## monoclinic TiAlV2C4 (010) [C2/m], 5.9 Å thin film
r2SCAN results
D(E) averaged from about 0.2 eV below to about 0.2 eV above E_F: 0.384 states/eV per atom

## monoclinic CuGeSiP3 (010) [Cm], 5.6 Å thin film
LDA results
D(E) averaged from about 0.2 eV below to about 0.2 eV above E_F: 0.373 states/eV per atom

## rhombohedral VZrCN (11-20) [R-3m], 6.2 Å thin film
PBEsol results
D(E) averaged from about 0.2 eV below to about 0.2 eV above E_F: 0.559 states/eV per atom

## monoclinic Mn2Ni4Zn3 (001) [C2/m], 22.1 Å thin film
HISS results
D(E) averaged from about 0.2 eV below to about 0.2 eV above E_F: 0.274 states/eV per atom
spin polarisation in the vicinity of the Fermi level: -19.67 %
largest local magnetic moment (spin contribution): 4.160 Bohr magnetons